Calculated properties

Compound; Space group; Theory; Remark; Result
Sn₅C; P6̄m2, no. 187; HISS; -; D(E) averaged from about 0.4 eV below to about 0.4 eV above E_F 0.194 states/eV per atom
Ni₃Au₃Pd₂; C222, no. 21; DFT (r2SCAN); -; "D(E) averaged from about 0.4 eV below to about 0.4 eV above E_F 0.797 states/eV per atom; spin polarisation near the Fermi level -63.61 %; maximum phonon frequency at Γ (simulation cell) 216.7 1/cm; maximum atom-resolved spin moment 0.944 μ_B; excess enthalpy over a mechanical mixture of I4/mmm Ni₃Pd and I4/mmm Au₃Pd 92.46 meV atom⁻¹"
NbTeS; P2/m, no. 10; LDA (VWN); -; D(E) averaged from about 0.4 eV below to about 0.4 eV above E_F 0.555 states/eV per atom
Ta4Au; Fmmm; DFT (r2SCAN); -; D(E) averaged from about 0.4 eV below to about 0.4 eV above E_F 0.891 states/eV per atom
CoNiAs; P4/nmm, no. 129; vdW-DF2; doubtful: the average over energy may be far from the value at the Fermi level itself, and can even change the other way; D(E) averaged from about 0.4 eV below to about 0.4 eV above E_F 0.857 states/eV per atom
MoSi₅C₆; P3m1, no. 156; r2SCAN+D3(BJ); -; D(E) averaged from about 0.4 eV below to about 0.4 eV above E_F 0.168 states/eV per atom
NiAs-type IrSn; P6₃/mmc, no. 194; hybrid DFT (HSE06); -; D(E) averaged from about 0.4 eV below to about 0.4 eV above E_F 0.324 states/eV per atom
Cu₄SO₃; I4̄2m, no. 121; hybrid DFT (HSE06); -; "D(E) averaged from about 0.4 eV below to about 0.4 eV above E_F 0.381 states/eV per atom; maximum phonon frequency at Γ (simulation cell) 492.9 1/cm; excess enthalpy over a mechanical mixture of P42/mmc CuO and P42/mmc CuS 73.78 meV atom⁻¹"